| formula | case | functional | remark | result |
|---|---|---|---|---|
| methylated a-SiO2 slab modeling SiOCH, bearing 2.8 Si-CH3 groups and 1.4 OH groups per nm² | reaction OH* + HCOOH → O2CH* + H2O, 1.45 nm² supercell, gas pressure 10 Pa | transition-state theory on rev-vdW-DF2//r²SCAN+rVV10 | this method missed its lab check on sticking probabilities; one patch of a glass that a learned potential made; the saddle covers only part of the step; the slab may have a lower form | Arrhenius activation energy of the reaction from the adsorbed state at 250 °C 0.88 eV; log k (base 10, k in s⁻¹) for the surface reaction from the adsorbed state at 250 °C 2.9; log10 of the reverse rate constant in s⁻¹ at 250 °C 7.0; lg of the reactive collision probability at the surface at 250 °C -7.7 |
| R3m phase of InGaZnO4 with lutetium impurities occupying 6.25% of the zinc lattice sites (7.7×10²⁰ per cm³) | gallium and zinc occupying different crystal layers, neutral dopant superlattice, r2SCAN cell parameters of the undoped host, SOC excluded | TASK on r²SCAN geometries | the same calculation in HSE06 missed its lab check | EF − E_VBM 3.632 eV; increase in the optical absorption threshold energy 0.963 eV; electron conductivity effective mass 0.403 m_0; bare plasma frequency ωp 1.62 eV |